Simulation summary

1. cubic TiAl7 (#225), neutral oxygen interstitial defect (O_i), calculated in a cell of 32 atoms: PBEsol density of states within about 0.4 eV of the Fermi level 0.549 states/eV per atom
2. tetragonal IrAu8 (#139): PET-MAD-S 1.6 (machine-learned potential) volume 17.2 Å³/atom
3. rhombohedral Ti7NbN8 (#166), bismuth-for-titanium substitution (Bi_Ti) (site 1 of 4), 14.3% Bi doping: PBEsol density of states within about 0.4 eV of the Fermi level 0.360 states/eV per atom
4. YCuOSe (P4/nmm), (100) surface, 7.7 Å film: HISS electron affinity 2.18 eV